First-principles data

Within r2SCAN+rVV10, H2 adsorbed on a full inhibitor layer of trimethoxy(propyl)silane (bound by Si(nPr)(OMe)3 → SiC6H15O3* + ½ H2; 1.9 per nm²) on clean ruthenium (0001) surface (1.57 nm² surface unit cell) (remark: this method missed its lab check on layers' densities and losses; the adsorbed molecule has a nearly broken bond; the reference surface relaxed to a lower form) is found to have a molecular E_ads, negative for exothermic adsorption of -0.39 eV. H2 adsorbed on a full inhibitor layer of aniline (bound by aniline + OH* → C6H6N* + H2O; 4.2 per nm²) on a-HfO2 (6.7 OH/nm²) (1.19 nm² surface unit cell) was studied in r2SCAN+rVV10 (remark: this method missed its lab check on layers' densities and losses; one patch of a glass that a learned potential made), where its molecular E_ads, negative for exothermic adsorption equals -0.07 eV. Trimethylaluminium adsorbed on a full inhibitor layer of bis(dimethylamino)dimethylsilane (bound by SiMe2(NMe2)2 → SiC4H12N* + C2H6N*; 1.3 per nm²), less one molecule per cell, on clean tungsten (110) surface (1.48 nm² surface unit cell) was studied in rev-vdW-DF2//r2SCAN+rVV10 (remark: not checked against measurements), where its molecular E_ads, negative for exothermic adsorption equals -1.89 eV. Within ωB97M-V//r2SCAN+rVV10, bis(ethylcyclopentadienyl)ruthenium adsorbed on a full inhibitor layer of hexamethyldisilazane (bound by SiMe3(NHSiMe3) + H* → SiC3H9* + SiC3H11N; 2.8 per nm²), less one molecule per cell, on amorphous SiO2 with 4.1 OH per nm² (1.45 nm² cell) (remark: not checked against measurements; one patch of a glass that a learned potential made; the slab has a lower form) is found to have a molecular E_ads, negative for exothermic adsorption of -0.83 eV.